{"formula": "rhombohedral Cs4TiGeCl12", "sg": "R-3m, #166", "case": "neutral missing chlorine atom (next to 1 Ti), supercell size: 36 atoms", "xc": "PBE", "mean outward shift of the defect site's first shell of neighbours [Å]": 0.350, "largest shift of a host atom [Å]": 0.391}
{"formula": "hexagonal TaNb5As6", "sg": "P-6m2, #187", "case": "neutral missing niobium atom (site 2 of 3), supercell size: 36 atoms", "xc": "r²SCAN", "mean outward shift of the defect site's first shell of neighbours [Å]": -0.019, "largest shift of a host atom [Å]": 0.052}